HSE06 gives interstitial-type H defect near the boundary of non-crystalline La2O3 on non-crystalline SiO2 (3.0 Å into the amorphous La2O3 from interface 2, bonded to 1 La + 1 O at charge +1, bonded to 3 La at charge -1) (remark: one site in one model; one charge is only metastable; the H stays a proton, with its electrons on the stack's own atoms; not converged with the cell's size; its depth differs with its charge; this method missed its lab check) an ε(+1/0) − E_VBM, a-La2O3 of 4.80 eV, an energy from the +1/0 transition level up to the amorphous La2O3 CBM of -0.08 eV, an ε(+1/0) − E_VBM, a-SiO2 of 6.91 eV and an energy from the +1/0 transition level up to the amorphous SiO2 CBM of 0.56 eV.